DFT results

LDA run on Pd3SnCd4Li8 (Pm-3m) (remark: doubtful: it includes the strain energy of another functional's geometry) finished: formation energy from the elements = -0.39 eV atom⁻¹
PBEsol+D3(BJ) run on CuPt-ordered In0.5Al0.5P(11-20) (R3m), thickness t = 8.1 Å finished: electron affinity (EA) = 4.11 eV
LDA run on AlInScN3 (P3m1), Sn_{In} defect, substituted fraction x = 1/4 finished: ΔE_sub = 1.03 eV
r2SCAN run on PtYGe (F-43m) finished: unit cell dimension a = 6.416 Å, ρ = 8.967 g/cm³, mean nearest-neighbor separation = 2.778 Å, Ge–neighbour distance averaged over the 4 closest atoms = 2.778 Å
PBEsol run on Zn4CdS4Se(11-20) (R3m), thickness t = 5.8 Å finished: electron affinity (EA) = 3.77 eV
PBEsol run on Al3In5P2Sb6 (Pm) finished: unit cell dimension a = 8.812 Å, b lattice parameter = 4.389 Å, lattice parameter c = 12.36 Å
PET-OMAD-S (machine-learned potential) run on Ti2HfSi3C6 (Cm) finished: atomic volume = 12.1 Å3/atom
r2SCAN run on Ta4C3 (R3m) finished: unit cell dimension a = 3.121 Å, lattice parameter c = 30.69 Å
PBEsol run on ordered CdSe0.5Te0.5 (P3m1), Sb_{Se} defect, substituted fraction x = 1/9 finished: ΔE_sub = 1.88 eV
PBEsol run on Li2BiSbO6 (R3) finished: unit cell dimension a = 5.352 Å, lattice parameter c = 14.40 Å
SevenNet-l3i5 (machine-learned potential) run on MoSeTe (P-6m2), Sb substituting for Mo (next to 6 Se), 1 in 8 (remark: doubtful: it includes the strain energy of another functional's geometry) finished: ΔE_sub = 2.83 eV
r²SCAN+SOC run on ordered Ta0.2Nb0.8N (P-6m2), W_{Ta} defect, substituted fraction x = 1/4 (remark: doubtful: it includes the strain energy of another functional's geometry) finished: ΔE_sub = 1.68 eV